Relaxed structures from a DFT study of the ligand transfer F* + SiCl4 → Cl* + SiFCl3, which hands Cl to a top Zr atom (originally bonded to 5 F and 3 O; already with 1 Cl in place of as many F) on fluorinated monoclinic ZrO2(-111), with 18.0 F per nm²

They can include metastable forms and reference structures, such as a clean host or a free molecule. Learned potentials proposed many of the starting structures, and made any amorphous part.

A slab (Cl5F47O48SiZr36), relaxed in r2SCAN+rVV10 with the first 48 atoms held:
137
Lattice="11.9703 0 0 -4.9808 11.1149 0 0 0 27.5" pbc="T T F"
F 9.416 1.998 6.005
F 3.769 5.708 6.004
F -1.879 9.416 6
F 6.556 1.361 6.582
F 0.907 5.067 6.582
F 7.224 8.771 6.582
F 2.499 2.951 6.812
F 8.819 6.657 6.812
F 3.168 10.36 6.813
F -0.054 2.424 6.918
F 6.268 6.127 6.92
F 0.618 9.832 6.919
F 1.662 0.015 7.116
F 7.983 3.722 7.116
F 2.332 7.427 7.116
F 10.669 0.321 7.457
F 5.018 4.027 7.456
F -0.633 7.733 7.457
Zr 9.733 2.516 7.792
Zr 4.082 6.221 7.793
Zr -1.568 9.925 7.79
O 4.276 0.652 7.855
O -1.375 4.358 7.854
O 4.945 8.062 7.856
Zr 6.382 0.217 8.083
Zr 0.73 3.923 8.081
Zr 7.05 7.628 8.082
Zr 3.832 2.529 8.253
Zr -1.818 6.235 8.253
Zr 4.502 9.94 8.254
F 8.421 0.907 8.529
F 2.77 4.612 8.528
F -2.88 8.319 8.529
Zr 0.496 0.382 8.725
Zr 6.815 4.087 8.724
Zr 1.165 7.793 8.724
F 1.828 2.098 8.913
F 8.149 5.802 8.914
F 2.499 9.507 8.915
O 5.924 2.207 8.965
O 0.273 5.912 8.964
O 6.593 9.617 8.966
O -0.662 2.122 9.224
O 5.658 5.827 9.225
O 0.008 9.533 9.225
O 8.57 3.279 9.473
O 2.92 6.984 9.473
O -2.73 10.69 9.473
O 3.852 2.966 10.197
O -1.799 6.672 10.199
O 4.522 10.372 10.202
O 6.658 0.244 10.517
O 1.005 3.947 10.51
O 7.326 7.651 10.517
O 0.223 0.287 10.841
O 6.544 3.992 10.84
O 0.893 7.699 10.838
Zr 5.554 2.021 11.126
Zr -0.092 5.725 11.123
Zr 6.228 9.429 11.131
O 4.25 0.462 11.306
Zr -0.288 2.364 11.34
O -1.4 4.166 11.299
Zr 6.037 6.066 11.341
O 4.923 7.872 11.316
Zr 0.386 9.772 11.338
Zr 8.609 3.543 11.542
Zr 2.956 7.247 11.543
Zr -2.694 10.949 11.544
O 9.719 1.735 11.563
O 4.07 5.443 11.564
O -1.579 9.145 11.568
Zr 2.768 3.886 11.745
Zr 8.422 0.175 11.751
Zr -2.881 7.583 11.753
O 1.774 1.912 12.03
O 8.099 5.609 12.036
O 2.451 9.315 12.034
O 7.32 1.958 12.378
O 1.668 5.665 12.367
O -3.978 9.365 12.372
O 4.47 2.936 12.676
O -1.171 6.629 12.683
O 5.149 10.347 12.694
O -0.264 2.63 13.41
O 6.069 6.319 13.407
O 0.423 10.039 13.4
O 9.005 3.789 13.65
O 2.665 0.09 13.654
O 3.333 7.489 13.659
O 2.397 3.701 13.899
O -3.249 7.387 13.903
O 3.075 11.1 13.897
F 0.18 0.111 13.952
F 6.492 3.804 13.956
F 0.849 7.512 13.958
Zr 1.51 1.826 14.134
Zr 2.183 9.23 14.147
Zr 7.832 5.513 14.154
F 5.535 1.285 14.336
F 6.225 8.68 14.345
F -0.092 4.974 14.387
Zr 4.484 3.369 14.622
Zr -1.152 7.07 14.624
Zr 5.173 10.783 14.637
Zr 7.583 1.974 14.759
Zr 1.954 5.69 14.793
Zr -3.7 9.381 14.793
O 9.69 1.553 15.004
O 4.055 5.253 15.01
O -1.592 8.951 14.989
Zr -1.424 3.385 15.125
Zr 4.913 7.094 15.102
Zr -0.743 10.798 15.1
F 3.289 1.881 15.428
F -2.339 5.57 15.424
F 3.98 9.287 15.422
F 0.341 2.168 15.747
F 0.994 9.571 15.746
F 6.664 5.889 15.762
F 8.332 3.492 15.923
F 2.75 7.175 15.974
F 6.575 10.325 16.029
F -2.875 10.853 15.976
F 5.813 2.942 16.06
F 0.199 6.667 16.063
F 7.376 0.807 16.243
F 1.808 4.536 16.292
F 8.128 8.212 16.283
F 4.58 0.206 16.882
F 5.24 7.619 16.886
Cl -1.134 3.857 17.422
Cl 9.833 0.316 18.226
Cl 2.3 9.374 18.596
Cl 6.925 1.485 19.315
Si 3.196 11.021 19.343
Cl 3.798 10.665 21.237

A slab (Cl5F47O48SiZr36), relaxed in r2SCAN+rVV10 with the first 48 atoms held:
137
Lattice="11.9703 0 0 -4.9808 11.1149 0 0 0 27.5" pbc="T T F"
F 9.416 1.998 6.005
F 3.769 5.708 6.004
F -1.879 9.416 6
F 6.556 1.361 6.582
F 0.907 5.067 6.582
F 7.224 8.771 6.582
F 2.499 2.951 6.812
F 8.819 6.657 6.812
F 3.168 10.36 6.813
F -0.054 2.424 6.918
F 6.268 6.127 6.92
F 0.618 9.832 6.919
F 1.662 0.015 7.116
F 7.983 3.722 7.116
F 2.332 7.427 7.116
F 10.669 0.321 7.457
F 5.018 4.027 7.456
F -0.633 7.733 7.457
Zr 9.733 2.516 7.792
Zr 4.082 6.221 7.793
Zr -1.568 9.925 7.79
O 4.276 0.652 7.855
O -1.375 4.358 7.854
O 4.945 8.062 7.856
Zr 6.382 0.217 8.083
Zr 0.73 3.923 8.081
Zr 7.05 7.628 8.082
Zr 3.832 2.529 8.253
Zr -1.818 6.235 8.253
Zr 4.502 9.94 8.254
F 8.421 0.907 8.529
F 2.77 4.612 8.528
F -2.88 8.319 8.529
Zr 0.496 0.382 8.725
Zr 6.815 4.087 8.724
Zr 1.165 7.793 8.724
F 1.828 2.098 8.913
F 8.149 5.802 8.914
F 2.499 9.507 8.915
O 5.924 2.207 8.965
O 0.273 5.912 8.964
O 6.593 9.617 8.966
O -0.662 2.122 9.224
O 5.658 5.827 9.225
O 0.008 9.533 9.225
O 8.57 3.279 9.473
O 2.92 6.984 9.473
O -2.73 10.69 9.473
O 3.851 2.965 10.197
O -1.799 6.672 10.199
O 4.521 10.373 10.203
O 6.658 0.242 10.516
O 1.005 3.947 10.51
O 7.326 7.651 10.516
O 0.223 0.287 10.841
O 6.544 3.992 10.839
O 0.894 7.7 10.839
Zr 5.556 2.02 11.125
Zr -0.093 5.725 11.123
Zr 6.228 9.43 11.131
O 4.251 0.461 11.308
Zr -0.288 2.363 11.339
O -1.399 4.166 11.299
Zr 6.037 6.066 11.339
O 4.923 7.872 11.315
Zr 0.386 9.772 11.34
Zr 8.609 3.542 11.542
Zr 2.956 7.248 11.543
Zr -2.694 10.949 11.544
O 9.719 1.735 11.562
O 4.07 5.443 11.564
O -1.578 9.144 11.569
Zr 2.768 3.886 11.744
Zr 8.42 0.176 11.754
Zr -2.882 7.584 11.753
O 1.773 1.911 12.031
O 8.1 5.609 12.035
O 2.45 9.318 12.038
O 7.32 1.957 12.376
O 1.668 5.665 12.367
O -3.978 9.367 12.37
O 4.47 2.936 12.675
O -1.171 6.631 12.682
O 5.149 10.35 12.695
O -0.267 2.624 13.411
O 6.07 6.316 13.405
O 0.422 10.035 13.406
O 9.012 3.792 13.646
O 2.668 0.091 13.655
O 3.336 7.491 13.654
O 2.396 3.698 13.898
O -3.249 7.387 13.905
O 3.073 11.101 13.907
F 0.181 0.106 13.964
F 6.495 3.801 13.955
F 0.85 7.512 13.957
Zr 1.511 1.822 14.137
Zr 7.835 5.509 14.153
Zr 2.183 9.228 14.152
F 5.534 1.283 14.34
F 6.228 8.678 14.338
F -0.091 4.974 14.38
Zr 4.484 3.369 14.62
Zr -1.152 7.072 14.622
Zr 5.173 10.787 14.638
Zr 7.578 1.971 14.777
Zr 1.952 5.688 14.791
Zr -3.706 9.376 14.803
O 9.687 1.555 15.016
O 4.053 5.253 15.004
O -1.596 8.95 14.999
Zr -1.422 3.385 15.117
Zr 4.915 7.092 15.088
Zr -0.746 10.796 15.101
F 3.29 1.88 15.429
F -2.337 5.572 15.421
F 3.988 9.285 15.42
F 0.34 2.17 15.747
F 6.665 5.883 15.758
F 1.004 9.576 15.757
F 8.333 3.501 15.919
F 2.746 7.178 15.963
F 6.556 10.311 16.04
F -2.889 10.858 15.974
F 5.812 2.946 16.06
F 0.2 6.663 16.06
F 7.366 0.822 16.266
F 1.809 4.534 16.291
F 8.12 8.209 16.293
F 4.565 0.197 16.886
F 5.244 7.607 16.875
Cl -1.122 3.878 17.412
Cl 9.814 0.605 18.267
Cl 2.743 9.176 18.548
Si 4.251 10.17 19.452
Cl 5.827 8.952 19.752
Cl 3.606 10.919 21.212

A slab (Cl5F47O48SiZr36), relaxed in r2SCAN+rVV10 with the first 48 atoms held:
137
Lattice="11.9703 0 0 -4.9808 11.1149 0 0 0 27.5" pbc="T T F"
F 9.416 1.998 6.005
F 3.769 5.708 6.004
F -1.879 9.416 6
F 6.556 1.361 6.582
F 0.907 5.067 6.582
F 7.224 8.771 6.582
F 2.499 2.951 6.812
F 8.819 6.657 6.812
F 3.168 10.36 6.813
F -0.054 2.424 6.918
F 6.268 6.127 6.92
F 0.618 9.832 6.919
F 1.662 0.015 7.116
F 7.983 3.722 7.116
F 2.332 7.427 7.116
F 10.669 0.321 7.457
F 5.018 4.027 7.456
F -0.633 7.733 7.457
Zr 9.733 2.516 7.792
Zr 4.082 6.221 7.793
Zr -1.568 9.925 7.79
O 4.276 0.652 7.855
O -1.375 4.358 7.854
O 4.945 8.062 7.856
Zr 6.382 0.217 8.083
Zr 0.73 3.923 8.081
Zr 7.05 7.628 8.082
Zr 3.832 2.529 8.253
Zr -1.818 6.235 8.253
Zr 4.502 9.94 8.254
F 8.421 0.907 8.529
F 2.77 4.612 8.528
F -2.88 8.319 8.529
Zr 0.496 0.382 8.725
Zr 6.815 4.087 8.724
Zr 1.165 7.793 8.724
F 1.828 2.098 8.913
F 8.149 5.802 8.914
F 2.499 9.507 8.915
O 5.924 2.207 8.965
O 0.273 5.912 8.964
O 6.593 9.617 8.966
O -0.662 2.122 9.224
O 5.658 5.827 9.225
O 0.008 9.533 9.225
O 8.57 3.279 9.473
O 2.92 6.984 9.473
O -2.73 10.69 9.473
O 3.852 2.966 10.197
O -1.799 6.672 10.199
O 4.522 10.372 10.202
O 6.658 0.244 10.517
O 1.005 3.947 10.51
O 7.326 7.651 10.517
O 0.223 0.287 10.841
O 6.544 3.992 10.84
O 0.893 7.7 10.838
Zr 5.554 2.021 11.126
Zr -0.092 5.725 11.123
Zr 6.228 9.429 11.13
O 4.25 0.462 11.306
Zr -0.288 2.364 11.34
O -1.4 4.167 11.298
Zr 6.037 6.066 11.34
O 4.923 7.872 11.316
Zr 0.386 9.772 11.338
Zr 8.609 3.544 11.542
Zr 2.956 7.247 11.543
Zr -2.694 10.949 11.544
O 9.719 1.736 11.564
O 4.07 5.443 11.564
O -1.579 9.145 11.568
Zr 2.768 3.887 11.745
Zr 8.422 0.175 11.751
Zr -2.88 7.583 11.753
O 1.774 1.912 12.03
O 8.099 5.609 12.036
O 2.451 9.315 12.034
O 7.32 1.958 12.379
O 1.668 5.665 12.366
O -3.978 9.366 12.373
O 4.469 2.937 12.676
O -1.171 6.629 12.683
O 5.148 10.347 12.694
O -0.264 2.632 13.409
O 6.069 6.318 13.408
O 0.424 10.039 13.401
O 9.005 3.79 13.649
O 2.665 0.09 13.655
O 3.333 7.489 13.659
F 0.179 0.114 13.948
O 2.398 3.702 13.899
O -3.248 7.387 13.902
O 3.075 11.099 13.897
F 6.492 3.804 13.955
F 0.849 7.512 13.958
Zr 1.51 1.826 14.134
Zr 2.183 9.229 14.147
Zr 7.831 5.513 14.154
F 5.535 1.286 14.335
F 6.225 8.679 14.343
F -0.092 4.975 14.388
Zr 4.484 3.37 14.622
Zr -1.153 7.07 14.623
Zr 5.174 10.784 14.637
Zr 7.583 1.975 14.756
Zr 1.954 5.691 14.794
Zr -3.699 9.382 14.791
O 9.69 1.554 15
O 4.054 5.254 15.011
O -1.592 8.951 14.988
Zr -1.424 3.385 15.124
Zr 4.913 7.095 15.102
Zr -0.743 10.798 15.099
F 3.289 1.881 15.427
F -2.339 5.569 15.424
F 3.981 9.287 15.422
F 0.339 2.168 15.746
F 0.995 9.57 15.747
F 6.664 5.889 15.762
F 8.332 3.491 15.921
F 2.749 7.178 15.973
F 6.583 10.324 16.024
F -2.874 10.853 15.976
F 5.813 2.943 16.059
F 0.198 6.667 16.064
F 7.377 0.808 16.241
F 1.806 4.537 16.293
F 8.129 8.211 16.281
F 4.582 0.21 16.88
F 5.239 7.62 16.886
Cl -1.138 3.853 17.423
Cl 9.854 0.243 18.195
Cl 2.146 9.565 18.675
Si 8.181 0.035 19.343
Cl 7.083 1.724 19.265
Cl 3.797 10.816 21.244

A slab (Cl2F46O48Zr36), relaxed in r2SCAN+rVV10 with the first 48 atoms held:
132
Lattice="11.9703 0 0 -4.9808 11.1149 0 0 0 27.5" pbc="T T F"
F 9.416 1.998 6.005
F 3.769 5.708 6.004
F -1.879 9.416 6
F 6.556 1.361 6.582
F 0.907 5.067 6.582
F 7.224 8.771 6.582
F 2.499 2.951 6.812
F 8.819 6.657 6.812
F 3.168 10.36 6.813
F -0.054 2.424 6.918
F 6.268 6.127 6.92
F 0.618 9.832 6.919
F 1.662 0.015 7.116
F 7.983 3.722 7.116
F 2.332 7.427 7.116
F 10.669 0.321 7.457
F 5.018 4.027 7.456
F -0.633 7.733 7.457
Zr 9.733 2.516 7.792
Zr 4.082 6.221 7.793
Zr -1.568 9.925 7.79
O 4.276 0.652 7.855
O -1.375 4.358 7.854
O 4.945 8.062 7.856
Zr 6.382 0.217 8.083
Zr 0.73 3.923 8.081
Zr 7.05 7.628 8.082
Zr 3.832 2.529 8.253
Zr -1.818 6.235 8.253
Zr 4.502 9.94 8.254
F 8.421 0.907 8.529
F 2.77 4.612 8.528
F -2.88 8.319 8.529
Zr 0.496 0.382 8.725
Zr 6.815 4.087 8.724
Zr 1.165 7.793 8.724
F 1.828 2.098 8.913
F 8.149 5.802 8.914
F 2.499 9.507 8.915
O 5.924 2.207 8.965
O 0.273 5.912 8.964
O 6.593 9.617 8.966
O -0.662 2.122 9.224
O 5.658 5.827 9.225
O 0.008 9.533 9.225
O 8.57 3.279 9.473
O 2.92 6.984 9.473
O -2.73 10.69 9.473
O 3.857 2.952 10.195
O -1.803 6.676 10.199
O 4.514 10.337 10.227
O 6.681 0.224 10.545
O 0.998 3.965 10.52
O 7.322 7.675 10.556
O 6.535 3.97 10.844
O 0.894 7.699 10.832
O 0.226 0.29 10.85
Zr 5.577 2.001 11.133
Zr -0.146 5.741 11.144
Zr 6.228 9.453 11.183
O 4.258 0.463 11.29
Zr -0.304 2.375 11.349
O -1.417 4.156 11.284
Zr 6.04 6.06 11.328
Zr 0.398 9.771 11.341
O 4.924 7.868 11.374
O 9.717 1.724 11.511
O 4.039 5.438 11.525
Zr 2.968 7.259 11.495
O -1.574 9.151 11.545
Zr -2.683 10.956 11.545
Zr 8.61 3.52 11.554
Zr 2.784 3.858 11.7
Zr 8.468 0.141 11.82
Zr -2.853 7.587 11.774
O 1.761 1.94 12.011
O 8.082 5.608 11.983
O 2.462 9.262 12.074
O 7.328 1.918 12.4
O 1.655 5.686 12.368
O -3.958 9.406 12.421
O 4.483 2.931 12.682
O -1.19 6.571 12.719
O 5.187 10.368 12.762
O -0.243 2.708 13.445
O 5.967 6.124 13.387
O 0.425 10.053 13.389
O 2.664 0.185 13.619
O 8.95 3.811 13.648
O 3.251 7.346 13.706
O 2.421 3.738 13.899
O 8.656 7.348 13.854
O 3.021 10.987 13.945
F 6.505 3.733 14.046
Zr 1.495 1.855 14.108
Zr 7.824 5.476 14.079
F 0.723 7.497 14.08
F 0.14 0.164 14.176
F 6.223 8.491 14.195
Zr 2.101 9.189 14.186
F 5.521 1.284 14.389
O 9.619 1.579 14.434
Zr 2.04 5.747 14.46
Zr 4.499 3.359 14.65
Zr 7.618 1.928 14.688
F 0.03 5.128 14.747
O -1.645 9.017 14.73
Zr -1.291 7.077 14.778
Zr -3.748 9.316 14.763
Zr 5.12 10.812 14.802
O 3.976 5.233 15.139
Zr 4.953 7.036 15.094
Zr -0.802 10.815 15.094
Zr -1.411 3.259 15.332
F 3.267 1.901 15.432
F -2.449 5.482 15.414
F 3.976 9.13 15.397
F 6.697 5.938 15.738
F 0.667 2.658 15.776
F 0.953 9.64 15.771
F -2.92 10.811 15.938
F 8.495 3.255 16.018
F 2.302 7.003 15.98
F 6.571 9.846 16.016
F 5.723 2.981 16.148
F 7.508 0.796 16.228
F -3.527 8.046 16.213
F -0.421 7.175 16.459
F 4.465 0.18 16.896
Cl 10.546 1.125 16.909
F 5.015 7.366 16.943
Cl -0.994 4.23 17.476

A slab (Cl5F47O48SiZr36), relaxed in r2SCAN+rVV10 with the first 48 atoms held:
137
Lattice="11.9703 0 0 -4.9808 11.1149 0 0 0 27.5" pbc="T T F"
F 9.416 1.998 6.005
F 3.769 5.708 6.004
F -1.879 9.416 6
F 6.556 1.361 6.582
F 0.907 5.067 6.582
F 7.224 8.771 6.582
F 2.499 2.951 6.812
F 8.819 6.657 6.812
F 3.168 10.36 6.813
F -0.054 2.424 6.918
F 6.268 6.127 6.92
F 0.618 9.832 6.919
F 1.662 0.015 7.116
F 7.983 3.722 7.116
F 2.332 7.427 7.116
F 10.669 0.321 7.457
F 5.018 4.027 7.456
F -0.633 7.733 7.457
Zr 9.733 2.516 7.792
Zr 4.082 6.221 7.793
Zr -1.568 9.925 7.79
O 4.276 0.652 7.855
O -1.375 4.358 7.854
O 4.945 8.062 7.856
Zr 6.382 0.217 8.083
Zr 0.73 3.923 8.081
Zr 7.05 7.628 8.082
Zr 3.832 2.529 8.253
Zr -1.818 6.235 8.253
Zr 4.502 9.94 8.254
F 8.421 0.907 8.529
F 2.77 4.612 8.528
F -2.88 8.319 8.529
Zr 0.496 0.382 8.725
Zr 6.815 4.087 8.724
Zr 1.165 7.793 8.724
F 1.828 2.098 8.913
F 8.149 5.802 8.914
F 2.499 9.507 8.915
O 5.924 2.207 8.965
O 0.273 5.912 8.964
O 6.593 9.617 8.966
O -0.662 2.122 9.224
O 5.658 5.827 9.225
O 0.008 9.533 9.225
O 8.57 3.279 9.473
O 2.92 6.984 9.473
O -2.73 10.69 9.473
O 3.857 2.969 10.191
O -1.801 6.668 10.208
O 4.52 10.37 10.208
O 6.661 0.245 10.526
O 1.003 3.947 10.505
O 7.334 7.661 10.539
O 0.228 0.282 10.843
O 6.543 3.993 10.842
O 0.891 7.701 10.84
Zr 5.564 2.018 11.124
Zr -0.091 5.725 11.132
Zr 6.208 9.443 11.159
O 4.243 0.462 11.293
Zr -0.293 2.361 11.322
O -1.394 4.166 11.31
O 4.916 7.875 11.309
Zr 0.389 9.776 11.335
Zr 6.044 6.078 11.354
O 9.711 1.74 11.532
Zr 8.604 3.544 11.542
Zr 2.958 7.245 11.545
Zr -2.686 10.947 11.527
O 4.085 5.442 11.583
O -1.587 9.141 11.57
Zr 2.776 3.884 11.73
Zr 8.445 0.175 11.775
Zr -2.872 7.563 11.767
O 1.773 1.909 12.016
O 8.096 5.609 12.045
O 2.454 9.315 12.029
O 7.318 1.959 12.389
O 1.676 5.661 12.354
O -3.985 9.367 12.416
O 4.457 2.91 12.665
O -1.169 6.614 12.713
O 5.177 10.372 12.724
O -0.294 2.544 13.395
O 6.118 6.433 13.415
O 0.425 10.08 13.387
O 8.994 3.784 13.626
O 2.613 0.065 13.654
O 3.307 7.478 13.663
O 2.392 3.686 13.874
F 6.448 3.849 13.913
O -3.222 7.365 13.938
F 0.84 7.53 13.924
O 3.06 11.104 13.92
Zr 1.488 1.824 14.111
Zr 2.164 9.231 14.123
Zr 7.828 5.501 14.175
F 0.158 0.062 14.274
F 5.526 1.293 14.343
F -0.052 4.925 14.348
F 6.21 8.826 14.535
Zr 4.457 3.364 14.609
Zr -1.104 7.05 14.669
Zr -3.598 9.372 14.659
Zr 7.557 2.026 14.752
Zr 2 5.683 14.767
Zr 5.076 10.818 14.754
O 4.111 5.265 14.911
O -1.531 8.951 14.873
O 9.629 1.631 14.972
Zr -1.419 3.4 15.102
Zr 4.923 7.126 15.128
Zr -0.735 10.817 15.115
F 3.273 1.847 15.409
F -2.287 5.505 15.373
F 3.892 9.243 15.422
F 0.399 2.331 15.735
F 0.986 9.566 15.748
F 6.666 5.918 15.773
F 8.221 3.628 15.861
F 5.79 2.96 16.045
F 0.379 6.563 15.998
F 2.831 7.103 16.004
F -2.804 10.768 15.992
F 8.013 8.379 16.248
F 7.416 0.877 16.262
F 1.964 4.497 16.265
F 4.614 0.218 16.891
F 5.218 7.564 16.939
Cl 6.018 10.734 16.942
F -1.716 7.371 17.074
Cl -1.244 3.78 17.437
Si -2.202 7.438 18.612
Cl 8.121 6.317 18.761
Cl -2.527 9.372 19.018
Cl -0.679 6.711 19.693

A slab (Cl5F47O48SiZr36), relaxed in r2SCAN+rVV10 with the first 48 atoms held:
137
Lattice="11.9703 0 0 -4.9808 11.1149 0 0 0 27.5" pbc="T T F"
F 9.416 1.998 6.005
F 3.769 5.708 6.004
F -1.879 9.416 6
F 6.556 1.361 6.582
F 0.907 5.067 6.582
F 7.224 8.771 6.582
F 2.499 2.951 6.812
F 8.819 6.657 6.812
F 3.168 10.36 6.813
F -0.054 2.424 6.918
F 6.268 6.127 6.92
F 0.618 9.832 6.919
F 1.662 0.015 7.116
F 7.983 3.722 7.116
F 2.332 7.427 7.116
F 10.669 0.321 7.457
F 5.018 4.027 7.456
F -0.633 7.733 7.457
Zr 9.733 2.516 7.792
Zr 4.082 6.221 7.793
Zr -1.568 9.925 7.79
O 4.276 0.652 7.855
O -1.375 4.358 7.854
O 4.945 8.062 7.856
Zr 6.382 0.217 8.083
Zr 0.73 3.923 8.081
Zr 7.05 7.628 8.082
Zr 3.832 2.529 8.253
Zr -1.818 6.235 8.253
Zr 4.502 9.94 8.254
F 8.421 0.907 8.529
F 2.77 4.612 8.528
F -2.88 8.319 8.529
Zr 0.496 0.382 8.725
Zr 6.815 4.087 8.724
Zr 1.165 7.793 8.724
F 1.828 2.098 8.913
F 8.149 5.802 8.914
F 2.499 9.507 8.915
O 5.924 2.207 8.965
O 0.273 5.912 8.964
O 6.593 9.617 8.966
O -0.662 2.122 9.224
O 5.658 5.827 9.225
O 0.008 9.533 9.225
O 8.57 3.279 9.473
O 2.92 6.984 9.473
O -2.73 10.69 9.473
O 3.857 2.97 10.19
O -1.801 6.667 10.208
O 4.521 10.371 10.208
O 6.662 0.245 10.525
O 1.003 3.947 10.505
O 7.334 7.662 10.54
O 0.227 0.281 10.843
O 6.544 3.994 10.842
O 0.89 7.701 10.84
Zr 5.564 2.018 11.124
Zr -0.092 5.726 11.133
Zr 6.208 9.443 11.159
O 4.243 0.463 11.292
Zr -0.292 2.361 11.322
O -1.394 4.166 11.311
O 4.915 7.875 11.31
Zr 0.389 9.776 11.334
Zr 6.044 6.078 11.354
O 9.712 1.74 11.532
Zr 8.605 3.544 11.541
Zr 2.957 7.245 11.545
Zr -2.686 10.947 11.527
O 4.085 5.443 11.583
O -1.586 9.141 11.569
Zr 2.776 3.883 11.731
Zr 8.446 0.175 11.775
Zr -2.871 7.563 11.768
O 1.774 1.908 12.016
O 8.098 5.609 12.046
O 2.455 9.315 12.027
O 7.318 1.959 12.387
O 1.675 5.661 12.355
O -3.984 9.366 12.416
O 4.457 2.909 12.665
O -1.169 6.615 12.715
O 5.177 10.371 12.725
O -0.292 2.545 13.395
O 6.119 6.434 13.415
O 0.423 10.079 13.386
O 8.991 3.779 13.626
O 2.614 0.063 13.654
O 3.306 7.478 13.663
O 2.393 3.687 13.874
F 6.448 3.849 13.913
O -3.222 7.365 13.943
F 0.84 7.531 13.929
O 3.059 11.104 13.919
Zr 1.489 1.823 14.111
Zr 2.164 9.232 14.121
Zr 7.828 5.5 14.175
F 0.159 0.062 14.276
F 5.528 1.294 14.344
F -0.051 4.925 14.35
F 6.211 8.827 14.534
Zr 4.457 3.364 14.609
Zr 7.56 2.028 14.749
Zr -1.104 7.05 14.674
Zr -3.596 9.373 14.662
Zr 2.001 5.682 14.769
Zr 5.076 10.817 14.755
O 4.112 5.264 14.911
O -1.529 8.95 14.881
O 9.632 1.63 14.968
Zr -1.416 3.399 15.101
Zr 4.924 7.126 15.128
Zr -0.733 10.818 15.114
F 3.274 1.847 15.407
F -2.286 5.498 15.368
F 3.891 9.241 15.422
F 0.401 2.33 15.734
F 0.993 9.575 15.746
F 6.666 5.917 15.772
F 8.22 3.629 15.861
F 5.789 2.963 16.046
F 0.381 6.564 16.002
F 2.836 7.099 16.009
F -2.802 10.771 15.992
F 7.423 0.884 16.262
F 1.963 4.494 16.266
F 8.009 8.386 16.25
F 4.618 0.222 16.89
F 5.23 7.57 16.936
Cl 6.014 10.732 16.945
F -1.733 7.345 17.07
Cl -1.245 3.776 17.437
Si -2.239 7.418 18.602
Cl 8.08 6.3 18.739
Cl -2.566 9.351 19.001
Cl -0.731 6.688 19.703
